First-principles data

A neutral Cd vacancy in MgCd2O3 (P-3m1, no. 164) (24-atom cell, chemical potentials of the pure elements) was studied in LDA (remark: doubtful: it includes the strain energy of another functional's geometry), where its E_f equals 4.53 eV.

A neutral Sc-on-Sb antisite in ScGeSbTe4 (R3m) (28-atom cell, from the pure elements) was studied in rVV10, where its E_f equals -2.49 eV.

A neutral Te vacancy (next to 3 Sb) in GeSb2Se2Te2 (R3m, no. 160) (28-atom cell, chemical potentials of the pure elements) was studied in optB88-vdW, where its E_f equals 1.48 eV.

A neutral Ga vacancy (3-fold site) in Ga2CS (P3m1) (under +2% of biaxial strain in the (0001) plane (on the ordered crystal's own axes), 36-atom cell, from the pure elements) was studied in MACE-MPA-0 (machine-learned potential), where its E_f equals 2.41 eV.

A neutral S vacancy (next to 3 Mo) in NbMoS2Se2 (P3m1, no. 156) (24-atom cell, chemical potentials of the pure elements) was studied in PET-MAD-S 1.6 (machine-learned potential) (remark: doubtful: it includes the strain energy of another functional's geometry), where its E_f equals 3.38 eV.

A neutral O vacancy (next to 1 Ge and 2 Sn) in SnGeO4 (P2/c, no. 13) (24-atom cell, chemical potentials of the pure elements) was studied in r2SCAN, where its E_f equals 4.52 eV.

A neutral Cu interstitial in ZrS2 (P21/c) (24-atom cell, S-rich) was studied in vdW-DF2 (remark: doubtful: it includes the strain energy of another functional's geometry), where its E_f equals 1.26 eV.

Within WC, neutral H in an interstitial position in BaAgBi (P63/mmc, no. 194) (24-atom cell, chemical potentials of the pure elements) (remark: doubtful: it includes the strain energy of another functional's geometry) is found to have an E_f of 0.28 eV.